Relaxed structures from a DFT study of interstitial Cu at the Ga core of the 30° Shockley partial in GaP (F-43m)

They can include metastable forms and reference structures, such as a clean host or a free molecule. Learned potentials proposed many of the starting structures, and made any amorphous part.

The defect in the dipole's cell (CuGa288P288, charge +3), relaxed in r2SCAN:
577
Lattice="20.6184 -18.908 0.9328 19.5518 18.908 -0.8187 0 0 15.4207" pbc="T T T"
P 12.013 9.031 -0.337
Ga 27.617 9.833 -0.273
P 16.532 5.893 -0.169
Ga 25.429 6.686 -0.185
P 18.736 9.032 -0.157
P 25.408 9.037 -0.197
Ga 14.257 9.806 -0.225
Ga 20.962 9.816 -0.15
P 14.282 12.18 -0.21
Ga 16.597 3.537 -0.101
Ga 23.277 3.537 -0.07
P 23.221 5.891 -0.132
Ga 18.76 6.673 -0.136
P 20.965 12.175 -0.124
Ga 16.526 12.957 -0.136
Ga 23.186 12.96 -0.149
P 16.586 15.325 -0.059
P 23.208 15.318 -0.081
P 21.071 2.742 -0.049
Ga 18.834 16.128 -0.032
P 12.472 -0.444 0.144
P 18.979 -0.398 0.08
Ga 14.628 0.394 0.061
Ga 21.192 0.387 0.073
Ga 19.107 -2.755 0.184
Ga 12.494 -2.807 0.278
Ga 25.831 -2.768 0.263
P 28.16 -6.696 0.404
Ga 10.315 -6.053 0.447
P 30.413 -3.51 0.422
Ga 30.399 -5.905 0.5
P 10.346 -3.742 0.454
P 8.069 -6.737 0.57
Ga 5.861 -2.79 0.682
Ga 32.683 -2.833 0.754
P 5.902 -0.415 0.817
Ga 3.754 0.422 0.919
P 32.878 -0.434 0.973
P 39.629 -0.409 1.052
Ga 37.439 0.411 1.102
P 4.057 2.768 1.147
Ga 6.33 3.534 1.216
P 6.383 5.896 1.32
Ga 33.209 3.655 1.38
Ga 30.882 0.652 1.454
P 33.208 5.984 1.45
Ga 8.639 6.643 1.506
P 9.211 -0.603 1.614
P 10.986 2.691 1.628
P 30.986 2.925 1.597
Ga 28.754 6.733 1.619
P 28.746 9.074 1.635
Ga 10.892 9.826 1.569
Ga 13.214 3.522 1.739
P 13.162 5.884 1.665
P 26.556 5.915 1.738
Ga 15.399 6.669 1.743
P 15.383 9.034 1.716
Ga 24.293 9.817 1.739
Ga 26.585 3.566 1.79
P 19.882 5.888 1.8
Ga 22.1 6.676 1.793
P 22.075 9.032 1.775
Ga 17.619 9.813 1.768
P 17.634 12.178 1.793
P 24.291 12.171 1.761
Ga 19.866 12.964 1.813
P 17.725 2.745 1.851
P 24.4 2.747 1.865
Ga 19.943 3.532 1.865
P 19.915 15.327 1.887
Ga 22.144 16.128 1.874
P 15.656 -0.401 2.041
P 22.336 -0.406 2.009
P 28.951 -0.407 2.043
Ga 11.305 0.369 1.997
Ga 17.865 0.391 2.005
Ga 24.54 0.393 1.997
P 18.016 -16.133 2.097
Ga 20.25 -15.336 2.074
P 20.24 -3.543 2.12
Ga 15.781 -2.757 2.138
Ga 22.461 -2.764 2.131
P 20.3 -12.978 2.155
Ga 15.883 -12.158 2.201
Ga 22.536 -12.197 2.171
P 15.872 -9.812 2.235
P 22.552 -9.835 2.204
Ga 18.098 -9.034 2.198
P 18.072 -6.679 2.188
P 24.781 -6.695 2.233
Ga 20.296 -5.9 2.178
P 13.575 -3.559 2.222
P 26.984 -3.546 2.23
Ga 24.789 -9.062 2.253
Ga 13.614 -5.915 2.26
Ga 27.016 -5.921 2.307
Ga 9.189 -2.889 2.305
Ga 29.223 -2.775 2.293
P 29.276 -9.882 2.402
Ga 11.418 -9.062 2.364
P 11.405 -6.719 2.394
P 31.527 -6.696 2.46
Ga 6.954 -5.957 2.508
Ga 33.776 -5.94 2.638
P 6.972 -3.608 2.557
Ga 7.21 0.387 2.625
P 33.819 -3.556 2.704
Ga 36.082 -2.787 2.794
P 2.726 -0.412 2.852
Ga 0.535 0.406 2.901
P 36.222 -0.405 2.969
Ga 34.068 0.505 3.071
P 7.499 2.704 3.132
P 34.242 2.832 3.297
Ga 32.102 6.736 3.409
Ga 9.78 3.434 3.481
Ga 29.836 3.662 3.549
P 9.774 5.824 3.465
P 29.874 5.987 3.537
P 12.014 9.027 3.521
Ga 12.013 6.646 3.569
Ga 14.254 9.814 3.629
Ga 27.627 9.844 3.574
P 14.273 12.191 3.646
P 14.353 2.737 3.71
P 27.692 2.782 3.733
P 16.528 5.885 3.687
P 23.224 5.895 3.72
Ga 18.758 6.67 3.72
Ga 25.432 6.695 3.669
P 18.738 9.031 3.698
P 25.413 9.046 3.656
Ga 20.965 9.817 3.706
P 20.977 12.18 3.73
Ga 16.517 12.965 3.716
Ga 23.202 12.969 3.705
P 21.073 2.743 3.803
Ga 16.588 3.525 3.759
Ga 23.276 3.54 3.783
P 16.563 15.335 3.788
P 23.253 15.333 3.771
Ga 18.809 16.128 3.819
P 19.007 -0.404 3.926
Ga 14.48 0.388 3.939
Ga 21.207 0.388 3.918
Ga 27.816 0.443 3.931
P 21.334 -16.138 3.996
Ga 16.938 -15.316 4.039
Ga 23.577 -15.343 4.014
Ga 19.117 -2.76 4.037
P 12.235 -0.419 4.041
P 25.648 -0.411 3.958
P 16.965 -12.963 4.118
P 23.64 -12.984 4.102
Ga 19.197 -12.182 4.09
P 19.203 -9.825 4.123
Ga 21.434 -9.047 4.128
P 21.415 -6.686 4.115
Ga 16.957 -5.903 4.117
Ga 23.646 -5.914 4.146
P 23.596 -3.551 4.081
P 16.905 -3.548 4.062
Ga 12.442 -2.771 4.137
Ga 25.823 -2.772 4.125
Ga 25.885 -12.212 4.171
P 25.912 -9.844 4.194
Ga 14.762 -9.042 4.176
P 14.74 -6.693 4.172
P 12.546 -9.838 4.257
Ga 28.156 -9.074 4.304
P 28.162 -6.691 4.261
Ga 10.259 -5.895 4.31
P 10.222 -3.508 4.323
P 30.417 -3.491 4.283
P 8.06 -6.715 4.421
Ga 30.401 -5.893 4.357
Ga 5.934 -2.791 4.531
Ga 32.686 -2.784 4.631
P 6.18 -0.425 4.627
Ga 3.936 0.394 4.741
P 32.918 -0.398 4.939
P 39.537 -0.406 4.893
Ga 37.34 0.414 4.946
P 4.088 2.755 4.993
Ga 6.349 3.524 5.057
P 6.393 5.89 5.164
Ga 33.201 3.659 5.273
P 33.206 5.987 5.325
Ga 8.644 6.645 5.354
Ga 10.892 9.833 5.423
Ga 30.946 0.65 5.451
P 10.945 2.667 5.508
P 30.977 2.931 5.468
P 13.151 5.867 5.525
Ga 28.745 6.746 5.481
P 28.743 9.083 5.484
Ga 13.196 3.498 5.605
P 26.549 5.921 5.593
Ga 15.391 6.661 5.597
Ga 22.103 6.672 5.648
P 15.38 9.029 5.566
P 22.076 9.028 5.63
Ga 17.617 9.813 5.619
Ga 24.292 9.812 5.594
P 17.633 12.179 5.639
P 24.287 12.165 5.622
P 17.732 2.744 5.704
P 24.387 2.747 5.721
Ga 19.95 3.53 5.72
Ga 26.57 3.573 5.66
P 19.885 5.887 5.655
Ga 19.866 12.967 5.661
P 19.916 15.331 5.726
Ga 22.147 16.135 5.71
P 15.679 -0.406 5.84
Ga 17.883 0.39 5.83
Ga 20.232 -15.336 5.929
P 22.309 -0.41 5.868
P 28.969 -0.398 5.89
Ga 24.501 0.393 5.856
P 17.992 -16.135 5.954
P 20.291 -12.979 6.01
Ga 22.527 -12.192 6.027
P 18.068 -6.681 6.049
Ga 20.292 -5.903 6.037
P 13.579 -3.564 6.044
P 20.234 -3.546 5.98
Ga 15.784 -2.762 5.978
Ga 22.454 -2.767 5.989
Ga 11.179 0.361 6.046
Ga 15.88 -12.159 6.066
P 15.871 -9.812 6.098
P 22.549 -9.832 6.059
Ga 24.787 -9.06 6.11
Ga 18.096 -9.035 6.057
P 24.78 -6.693 6.089
Ga 13.619 -5.919 6.1
P 26.982 -3.543 6.088
Ga 11.418 -9.067 6.185
P 11.408 -6.724 6.184
Ga 27.016 -5.918 6.165
Ga 29.222 -2.769 6.157
P 29.279 -9.88 6.254
P 31.527 -6.689 6.316
Ga 6.948 -5.968 6.373
P 6.949 -3.624 6.449
Ga 9.158 -2.886 6.372
Ga 33.773 -5.925 6.499
P 33.814 -3.544 6.573
P 2.741 -0.401 6.632
Ga 36.081 -2.778 6.658
Ga 0.536 0.406 6.694
Ga 7.083 0.405 6.677
P 36.23 -0.405 6.865
Ga 34.05 0.451 6.963
P 7.462 2.732 7.009
P 9.156 -0.597 7.059
P 34.238 2.802 7.166
Ga 9.758 3.455 7.35
P 9.766 5.837 7.322
Ga 32.089 6.76 7.276
Ga 29.835 3.669 7.427
P 29.865 5.999 7.391
Ga 12.01 6.651 7.424
P 12.014 9.032 7.375
Ga 27.617 9.836 7.428
P 16.534 5.892 7.54
Ga 25.429 6.687 7.532
P 25.408 9.037 7.514
Ga 14.257 9.812 7.481
P 14.282 12.186 7.493
P 14.376 2.737 7.563
P 27.687 2.786 7.581
Ga 16.599 3.536 7.61
Ga 23.278 3.535 7.649
P 23.221 5.889 7.58
Ga 18.762 6.673 7.573
P 18.737 9.033 7.551
Ga 20.963 9.816 7.559
P 20.965 12.176 7.583
Ga 16.525 12.963 7.568
Ga 23.186 12.96 7.559
P 16.584 15.331 7.637
P 23.207 15.319 7.625
P 21.072 2.741 7.665
Ga 18.83 16.131 7.67
P 21.335 -16.14 7.838
P 18.982 -0.399 7.793
P 25.623 -0.41 7.792
Ga 14.631 0.394 7.772
Ga 21.197 0.386 7.788
Ga 27.784 0.441 7.76
Ga 16.918 -15.324 7.903
Ga 23.582 -15.346 7.855
P 23.642 -12.987 7.947
Ga 19.193 -12.185 7.948
P 23.592 -3.553 7.936
P 16.891 -3.54 7.92
Ga 19.108 -2.755 7.895
P 12.474 -0.444 7.854
P 16.964 -12.97 7.977
Ga 25.889 -12.22 8.019
P 19.204 -9.828 7.979
P 25.914 -9.85 8.047
Ga 14.753 -9.033 8.035
Ga 21.433 -9.049 7.985
P 14.727 -6.681 8.03
P 21.415 -6.689 7.971
Ga 16.948 -5.896 7.975
Ga 23.644 -5.915 8.001
Ga 12.495 -2.807 7.988
Ga 25.815 -2.768 7.979
P 12.527 -9.803 8.117
P 28.163 -6.69 8.117
P 30.423 -3.483 8.141
Ga 28.157 -9.074 8.158
Ga 10.315 -6.053 8.156
Ga 30.402 -5.881 8.212
P 10.347 -3.742 8.163
P 8.069 -6.735 8.274
Ga 5.861 -2.791 8.389
Ga 32.689 -2.735 8.503
P 5.9 -0.415 8.521
Ga 3.752 0.422 8.62
P 39.615 -0.406 8.74
Ga 37.417 0.407 8.785
P 32.864 -0.364 8.853
P 4.057 2.768 8.854
Ga 6.33 3.535 8.925
P 6.384 5.897 9.03
Ga 33.17 3.639 9.125
P 33.206 5.976 9.173
Ga 8.639 6.645 9.216
P 9.21 -0.603 9.322
P 10.986 2.691 9.338
P 30.952 2.927 9.312
Ga 28.742 6.766 9.331
P 28.74 9.099 9.342
Ga 10.893 9.833 9.279
Ga 13.215 3.521 9.45
P 13.162 5.883 9.375
P 15.385 9.033 9.421
Ga 24.294 9.818 9.45
Ga 26.596 3.562 9.528
P 19.883 5.889 9.511
P 26.556 5.916 9.453
Ga 15.399 6.669 9.451
Ga 22.102 6.675 9.505
P 22.076 9.032 9.485
Ga 17.62 9.814 9.475
P 17.635 12.179 9.497
P 24.291 12.173 9.471
Ga 19.866 12.966 9.52
P 17.727 2.746 9.563
P 24.406 2.748 9.585
Ga 19.946 3.532 9.578
P 19.914 15.329 9.59
Ga 22.144 16.128 9.58
P 22.342 -0.405 9.731
P 28.888 -0.409 9.67
Ga 11.304 0.369 9.707
Ga 17.87 0.392 9.718
Ga 24.547 0.394 9.728
P 18.009 -16.138 9.803
Ga 20.241 -15.339 9.78
P 20.24 -3.542 9.832
Ga 15.783 -2.756 9.849
Ga 22.461 -2.763 9.846
P 15.659 -0.399 9.752
Ga 30.932 0.643 9.763
P 20.298 -12.981 9.863
Ga 15.875 -12.162 9.919
Ga 22.533 -12.198 9.881
P 15.872 -9.813 9.948
P 22.55 -9.837 9.914
Ga 18.096 -9.035 9.91
P 18.072 -6.68 9.899
P 24.777 -6.697 9.943
Ga 20.295 -5.9 9.89
P 13.576 -3.556 9.933
P 26.971 -3.551 9.94
Ga 24.787 -9.063 9.963
Ga 13.616 -5.912 9.971
Ga 27.011 -5.92 10.018
Ga 9.188 -2.889 10.014
Ga 29.198 -2.748 9.99
P 29.278 -9.879 10.112
Ga 11.418 -9.055 10.077
P 11.405 -6.712 10.105
P 31.532 -6.687 10.168
Ga 6.954 -5.958 10.216
Ga 33.783 -5.936 10.345
P 6.971 -3.608 10.265
Ga 7.206 0.386 10.333
P 33.842 -3.562 10.405
Ga 36.107 -2.787 10.507
P 2.727 -0.411 10.552
Ga 0.536 0.406 10.594
P 36.325 -0.42 10.702
Ga 34.156 0.406 10.739
P 7.497 2.703 10.842
P 34.253 2.777 11.003
Ga 32.104 6.753 11.121
Ga 9.779 3.433 11.191
P 9.773 5.823 11.174
P 29.864 6.055 11.246
P 12.015 9.027 11.229
Ga 29.881 3.748 11.258
Ga 12.012 6.645 11.277
Ga 14.257 9.806 11.336
Ga 27.624 9.85 11.289
P 14.281 12.178 11.348
P 14.353 2.738 11.42
P 27.746 2.783 11.447
P 16.527 5.887 11.397
P 23.226 5.895 11.434
Ga 18.757 6.671 11.43
Ga 25.434 6.696 11.383
P 18.737 9.033 11.407
P 25.413 9.048 11.369
Ga 20.965 9.819 11.415
P 20.975 12.182 11.439
Ga 16.523 12.955 11.426
Ga 23.201 12.971 11.415
P 21.077 2.745 11.518
Ga 16.588 3.527 11.469
Ga 23.282 3.54 11.5
P 16.58 15.322 11.499
P 23.25 15.335 11.48
Ga 18.821 16.124 11.53
P 19.013 -0.401 11.641
Ga 14.479 0.389 11.649
Ga 21.215 0.39 11.638
Ga 27.881 0.421 11.631
P 21.334 -16.138 11.7
Ga 16.922 -15.328 11.747
Ga 23.577 -15.342 11.721
Ga 19.12 -2.757 11.75
P 25.684 -0.399 11.694
P 16.968 -12.971 11.827
P 23.642 -12.983 11.811
Ga 19.196 -12.184 11.799
P 19.204 -9.825 11.834
Ga 21.434 -9.045 11.838
P 21.417 -6.685 11.826
Ga 16.96 -5.898 11.828
P 16.907 -3.544 11.773
P 23.6 -3.546 11.794
Ga 12.442 -2.769 11.847
Ga 25.827 -2.762 11.838
P 12.234 -0.418 11.751
Ga 25.886 -12.209 11.88
P 25.915 -9.841 11.903
Ga 14.767 -9.033 11.887
P 14.743 -6.685 11.882
Ga 23.648 -5.91 11.856
P 12.552 -9.823 11.97
Ga 28.159 -9.067 12.013
P 28.169 -6.682 11.968
Ga 10.259 -5.891 12.021
P 10.221 -3.504 12.034
P 30.435 -3.463 11.978
P 8.059 -6.71 12.134
Ga 30.408 -5.868 12.059
Ga 5.932 -2.792 12.241
Ga 31.073 0.748 12.222
Ga 32.73 -2.787 12.332
P 6.176 -0.425 12.337
Ga 3.931 0.395 12.45
P 39.593 -0.413 12.61
P 33.084 -0.434 12.717
Ga 37.416 0.411 12.653
P 4.086 2.756 12.702
Ga 6.347 3.523 12.766
P 6.393 5.89 12.874
Ga 33.21 3.656 12.952
P 33.222 5.988 13.026
P 31.011 2.918 13.128
Ga 8.643 6.644 13.063
Ga 10.892 9.832 13.129
P 10.944 2.667 13.217
P 13.15 5.867 13.234
Ga 28.744 6.761 13.197
P 28.742 9.095 13.204
Ga 13.194 3.498 13.314
P 26.555 5.915 13.305
Ga 15.391 6.66 13.308
P 15.38 9.027 13.278
P 22.075 9.03 13.34
Ga 17.617 9.81 13.331
Ga 24.292 9.815 13.305
P 24.286 12.167 13.333
P 17.73 2.746 13.414
P 24.403 2.749 13.435
Ga 19.948 3.533 13.43
Ga 26.595 3.562 13.354
P 19.884 5.889 13.365
Ga 22.102 6.675 13.358
P 17.635 12.176 13.354
Ga 19.867 12.965 13.374
P 19.918 15.329 13.442
Ga 22.149 16.134 13.425
P 15.677 -0.405 13.55
Ga 17.881 0.392 13.54
Ga 20.24 -15.334 13.637
P 22.326 -0.405 13.587
Ga 24.524 0.396 13.577
P 18.008 -16.134 13.658
P 20.298 -12.976 13.719
Ga 22.532 -12.189 13.736
Ga 20.296 -5.899 13.748
P 20.24 -3.542 13.692
Ga 15.784 -2.76 13.688
Ga 22.46 -2.762 13.701
P 29.207 -0.347 13.652
Ga 15.888 -12.153 13.769
P 15.877 -9.806 13.806
P 22.554 -9.828 13.769
Ga 24.791 -9.054 13.819
Ga 18.101 -9.031 13.767
P 18.073 -6.677 13.759
P 24.788 -6.686 13.798
Ga 13.619 -5.916 13.81
P 13.579 -3.562 13.754
P 27.003 -3.529 13.793
Ga 29.241 -2.73 13.85
Ga 11.177 0.361 13.756
Ga 11.418 -9.06 13.895
P 11.408 -6.718 13.896
Ga 27.026 -5.906 13.87
P 29.279 -9.881 13.963
P 31.529 -6.689 14.019
Ga 6.948 -5.968 14.088
Ga 9.156 -2.886 14.084
Ga 33.785 -5.954 14.203
P 6.947 -3.624 14.162
P 33.843 -3.582 14.268
Ga 36.106 -2.798 14.371
P 2.752 -0.403 14.353
Ga 0.552 0.406 14.42
Ga 7.079 0.405 14.389
Cu 31.413 -0.12 14.51
P 36.352 -0.431 14.585
Ga 34.225 0.465 14.603
P 7.46 2.732 14.719
P 9.154 -0.596 14.77
P 34.27 2.807 14.855
P 9.765 5.837 15.032
Ga 32.095 6.76 14.965
Ga 9.757 3.454 15.06
Ga 29.867 3.642 15.073
P 29.878 5.979 15.092
Ga 12.009 6.65 15.133
P 14.374 2.737 15.273
P 27.713 2.777 15.29
P 25.673 -0.408 15.509
Ga 27.853 0.429 15.45
P 21.339 -16.139 15.55
Ga 16.944 -15.315 15.606
Ga 23.584 -15.346 15.567
P 16.891 -3.539 15.63
P 23.604 -3.548 15.646
P 16.975 -12.963 15.683
P 23.643 -12.986 15.658
Ga 19.203 -12.18 15.656
Ga 25.89 -12.221 15.729
P 19.209 -9.824 15.689
Ga 14.755 -9.032 15.741
Ga 21.438 -9.044 15.694
P 14.727 -6.68 15.74
P 21.421 -6.685 15.681
Ga 16.948 -5.896 15.684
Ga 23.651 -5.91 15.71
P 25.913 -9.851 15.756
P 12.529 -9.804 15.823
Ga 28.155 -9.079 15.867
